First-principles data

Compound, Space group, Theory, Result
CaEuNCl, R3m, DFT (r2SCAN), electron mass (in the ab plane) 0.69 m_e; electron mass (along c) 1.1 m_e
C10H8CuN2O6V2, "P-1, triclinic", r2SCAN+rVV10, electron mass (at 4° from b) 13 m_e; electron mass (at 3° from the normal to the bc plane) 44 m_e
Tl3MgHg2F9, "P-3m1, trigonal", DFT (r2SCAN), electron mass (in the ab plane) 2.6 m_e; electron mass (along c) 1.8 m_e
KFeAlH6, P312, DFT (r2SCAN), electron mass (in the ab plane) 1.4 m_e; electron mass (along c) 1.8 m_e